| Crystal | Space group | Method | Remark | Result |
|---|---|---|---|---|
| Li2Fe5S8 | No. 3 | r²SCAN | - | maximum magnetic moment on an individual atom 3.30 Bohr magnetons; volume magnetization μ_0M 0.00 T |
| Ba2HfMoO6 | No. 123 | r²SCAN+U | - | maximum magnetic moment on an individual atom 1.17 Bohr magnetons; energy gain of the FM state over the most stable alternative spin configuration -22 meV per magnetic atom |
| La3Mn3Fe2O12 | No. 1 | r²SCAN | - | maximum magnetic moment on an individual atom 4.08 Bohr magnetons; volume magnetization μ_0M 0.61 T; energy gain of the FM state over the most stable alternative spin configuration -124 meV per magnetic atom |
| EuSiF6 | P42/mcm | r²SCAN | the magnetic order is undecided | maximum magnetic moment on an individual atom 6.76 Bohr magnetons; volume magnetization μ_0M 0.81 T; energy gain of the FM state over the most stable alternative spin configuration 0.0 meV per magnetic atom |
| MgMnNi2 | No. 225 | r²SCAN | - | maximum magnetic moment on an individual atom 3.70 Bohr magnetons; volume magnetization μ_0M 1.13 T; absolute spin polarisation at the Fermi level 67 %; energy gain of the FM state over the most stable alternative spin configuration 94 meV per magnetic atom |
| Ba6Fe3Ge5Po5 | R-3m | r²SCAN | the magnetic order is undecided | maximum magnetic moment on an individual atom 2.61 Bohr magnetons; volume magnetization μ_0M 0.14 T; absolute spin polarisation at the Fermi level 31 %; energy gain of the FM state over the most stable alternative spin configuration 0.0 meV per magnetic atom |
| K2MnP2O7 | No. 59 | r²SCAN+U | - | maximum magnetic moment on an individual atom 4.13 Bohr magnetons; volume magnetization μ_0M 0.00 T; energy gain of the FM state over the most stable alternative spin configuration -5 meV per magnetic atom |
| AgNiF6 | No. 2 | r²SCAN+U | - | maximum magnetic moment on an individual atom 0.88 Bohr magnetons; volume magnetization μ_0M 0.00 T |